Simulation summary

crystal & space group & case & functional & remark & result \\
\hline
electron-impact dissociative attachment of ScCl$_3$(OH$_2$) gas forming ScCl$_2$(OH$_2$) and Cl⁻ & - & - & B2GP-PLYP-D3(BJ)//ωB97X-D3(BJ) & not checked against measurements & thermochemical threshold energy at 0 K 1.77 eV \\
amorphous HfO2 with 6.7 OH per nm² & - & diethyl disulfide adsorbed, 1.19 nm² cell, gas at 10 Pa & transition-state theory on rev-vdW-DF2//r2SCAN+rVV10 & not checked against measurements; one patch of a glass that a learned potential made & log10 of the equilibrium fractional coverage by the intact molecule, ignoring reactions (250 °C) -3.6 \\
acetic acid adsorbed on Ru(0001), with a full layer of H in fcc hollows & - & adsorbed without dissociation, 0.99/nm² & r2SCAN+rVV10 & not checked against measurements & adsorption energy (negative if bound) -0.38 eV \\
amorphous SiO2 with 4.1 OH per nm² & - & pentanenitrile adsorbed, 1.45 nm² cell & r2SCAN+rVV10 & one patch of a glass that a learned potential made; the slab has a lower form & shortest distance from the molecule's N to the surface's H 1.78 Å; net Bader charge of the adsorbed molecule 0.05 e \\
(110) face of bare molybdenum & - & ordered monolayer of the carboxylic acid C13H10O2 (R-COOH → RCOO* + ½ H2, R = biphenyl-4-yl), surface density 4.77 molecules per nm², 2 in each cell & rev-vdW-DF2 & this kind of calculation missed its lab check; such changes were mostly too negative & change in work function on coating -1.93 eV \\
4H-silicon carbide & - & N$_{\mathrm{i}}$-N$_{\mathrm{i}}$ associate, 4H polytype, charge -2, Cs symmetry, local vibrational mode: the 6th highest of 6 found about its light atoms, in a phonon gap & r2SCAN meta-GGA & further local modes may be missing & share of the mode's kinetic energy (on the other of the defect's two N) 0.13; share of the mode's kinetic energy (on a Si 1.74 Å from the defect's N) 0.11; share of the mode's kinetic energy (on a nearby C, the highest in share of 4 such) 0.10; share of the mode's kinetic energy (on a nearby C, the 2nd highest in share of 4 such) 0.09; share of the mode's kinetic energy (on a nearby C, the 3rd highest in share of 4 such) 0.09; share of the mode's kinetic energy (on one of the defect's two N) 0.07 \\
the C11b MoSi2(110) / 7.1 B atoms per nm² / C11b MoSi2(110) junction & - & listed from the bottom up, close-packed rows parallel & RPBE & the same calculation in r2SCAN missed its lab check; an idealized interface; a lower structure may exist & work of separation (at the weakest cut) 2.97 J/m² \\
gaseous Cu(MeCp) & - & - & PBE0-D3(BJ) & - & dipole moment 2.22 D; HOMO energy -5.44 eV; calculated HOMO-LUMO gap 3.32 eV; zero-point energy 288.9 kJ/mol; standard entropy at 298 K 350 J/(mol K); harmonic wavenumber of the strongest infrared band 768 cm-1 \\
an isolated pair of neutral As and Hg atoms & - & lowest electronic state found, head-on collision, by centre-of-mass energy & scalar-relativistic Hartree-Fock & not checked against measurements & distance of closest approach (at 1000 eV) 0.690 Å; distance of closest approach (at 3000 eV) 0.508 Å \\
free-standing (110) slab of tetragonal (P42/nmc) ZrO$_2$ with 4 cation layers & - & 2 O removed from each face of the 26 Å² slab cell with 2 F added for each one, indexed using cell edges of 3.6, 3.6 and 5.2 Å & HSE06 on r2SCAN+rVV10 geometries & not checked against measurements; the film left that phase as it relaxed, and what it became depends on the search & excess energy per surface area (mean of both faces, relative to the crystal and free HF and H2O at 0 K) -1.554 J/m²; energy relative to the bulk monoclinic (P21/c) phase and free HF and H2O at 0 K -546.1 meV per cation; magnitude of the difference between its faces' vacuum levels 0.00 eV \\
gaseous InH2(NEt2)⁻ & - & doublet, anion of: (diethylamido)dihydridoindium & ωB97X-D3(BJ) & - & Hirshfeld charge on the In atom -0.03 e; Hirshfeld charge on each lone H on the central In -0.22 e; Hirshfeld charge on the diethylamido ligand -0.53 e; Hirshfeld spin population on the In atom 0.73; Hirshfeld spin population on each lone H on the central In 0.07; Hirshfeld spin population on the diethylamido ligand 0.14 \\
gas-phase reaction MoCpEt(CO)3 → MoEt(CO)3 + Cp & - & - & ωB97M-V//PBE0-D3(BJ) & not checked against measurements & bond dissociation enthalpy at 298 K 389.6 kJ/mol; Gibbs energy of reaction at 298 K and 1 bar 324 kJ/mol; Gibbs energy of reaction at 500 K and 1 bar 279 kJ/mol; Gibbs energy of reaction at 700 K and 1 bar 235 kJ/mol \\
reaction Ru(EtCp)* + H* → Ru* + EtCpH* on Al-terminated RuAl(100) & - & EtCpH: 1-ethylcyclopentadiene & harmonic transition-state theory on rev-vdW-DF2 & this method missed its lab check on barriers; the saddle is only one stage's, and another may be higher; a much lower path may exist; DFT didn't follow the whole path & log10 of the forward rate constant in s⁻¹ (200 °C, per site at unit coverages) -13.5; log10 of the forward rate constant in s⁻¹ (300 °C, per site at unit coverages) -8.8; log10 of the forward rate constant in s⁻¹ (400 °C, per site at unit coverages) -5.5; log10 of the backward rate constant in s⁻¹ (300 °C, per site at unit coverages) 6.3 \\
hexagonal NbN (niobium nitride) & P$\bar{6}$m2 & Nb vacancy (Vac$_{\mathrm{Nb}}$) diffusion, self-diffusion, chemical potentials bounded by the elemental phases or spontaneous vacancy formation, competing compounds not considered & optB86b-vdW on r2SCAN geometries & the same calculation in r2SCAN missed its lab check; diffusion in real samples may be far faster & activation energy of diffusion with equilibrium vacancies (Nb-rich) 6.82 eV; activation energy of diffusion with equilibrium vacancies (N-rich) 4.15 eV \\
bare Cu(111) versus amorphous SiO2 with 4.1 OH per nm² & - & initial uptake of HfCl4 after the inhibitor hexafluoroacetylacetone (enol) (100 Pa; a full layer wherever it stays), precursor at 10 Pa & transition-state theory on optB88-vdW//r2SCAN+rVV10 (no better than guessing on published processes) & r2SCAN+rVV10 missed its lab check on sticking probabilities; first steps on ideal surfaces, not a film's selectivity; one patch of a glass that a learned potential made; the limits are for a further step that takes 1 s or no time; the slab has a lower form; this approach missed its lab check on selectivity; uptake on Cu(111) is rough & lower limit of log10 of the uptake rate on Cu(111) over that on SiO2 (150 °C) -10.3; lower limit of log10 of the uptake rate on Cu(111) over that on SiO2 (250 °C) -9.6; lower limit of log10 of the uptake rate on Cu(111) over that on SiO2 (350 °C) -10.5; upper limit of log10 of the uptake rate on Cu(111) over that on SiO2 (150 °C) -5.6; upper limit of log10 of the uptake rate on Cu(111) over that on SiO2 (250 °C) 0.0; upper limit of log10 of the uptake rate on Cu(111) over that on SiO2 (350 °C) 0.0 \\
amorphous Ga-Zn oxide (Ga:Zn = 2:1) & - & O atom (bonded to 2 Ga and 1 Zn at 1.81 to 1.99 Å) (the 2nd highest in coupling of 3 such), defect-free, quenched sample 1 & LAK on r2SCAN geometries & such values missed their lab check; a learned potential made the glass & quadrupole coupling C_Q of ¹⁷O 4.98 MHz \\